an O vacancy with added F near the interface of amorphous HfO2 on amorphous InGaZn4O7, 0.1 Å into the amorphous InGaZn4O7 from interface 2 by DFT (r2SCAN) (remark: one site in one model; a lower structure may be missing; not checked against measurements) → Eb(F) referenced to F interstitial 4.1 Å inside a-HfO2, bound > 0, EF = EV of a-InGaZn4O7 1.21 eV